Computed values

Compound	Space group	System	Method	Remark	Result
Co2Pt2Cu	Imm2	-	PET-OMat-S (machine-learned potential)	-	energy of formation -0.01 eV per atom
Cr5Ir	P4/mmm	neutral vacant Cr site (VCr) (14-fold site), periodic cell with 24 atoms	PBEsol	-	density of states within about 0.4 eV of the Fermi level 1.133 states/eV per atom; spin polarisation near the Fermi level 3.18 %
CrRh7	Fm-3m	Mn substituting for Cr, 1 in 4	PBEsol	-	density of states within about 0.4 eV of the Fermi level 1.135 states/eV per atom; spin polarisation near the Fermi level 14.55 %; largest spin moment on one atom 3.425 μB
Sr2CaCu2	P4/mbm	-	r2SCAN	-	lattice constant a 8.117 Å; lattice constant c 4.556 Å
MgO8Cl2	P21/c	neutral O vacancy (site 1 of 4), 44-atom cell, from the pure elements	HSE06	-	defect formation energy 0.66 eV
Ba2ThAg2Se5	C2/m	-	MS1	doubtful: it includes the strain energy of another functional's geometry	energy of formation -1.49 eV per atom
Ga5Al2As6Sb	R3m	neutral Sb interstitial, 42-atom cell	r2SCAN+D3(BJ)	doubtful: the moment doesn't fit the electron count, so bands are partly filled on this k-mesh	net spin moment of the cell 0.698 μB; largest spin moment on one atom 0.168 μB
SrAu2Zn2	P4/nmm	(100) surface, 9.0 Å film	LDA	doubtful: it includes the strain energy of another functional's geometry	surface energy 1.20 J/m²